## clean ruthenium (0001) versus OH-terminated amorphous Ta2O5 (4.7 OH/nm²), initial uptake of bis(ethylcyclopentadienyl)ruthenium after the inhibitor bis(dimethylamino)dimethylsilane (100 Pa; a layer with a one-molecule gap in each cell wherever it stays), under 10 Pa of precursor
transition-state theory on r2SCAN+rVV10 (no better than guessing on published processes) results
remark: this method missed its lab check on sticking probabilities; first steps on ideal surfaces, not a film's selectivity; one patch of a glass that a learned potential made; the slab has a lower form; this approach missed its lab check on selectivity; uptake on Ru(0001) may be too high
log10 of the uptake rate on Ru(0001) over that on Ta2O5 (150 °C): 23.5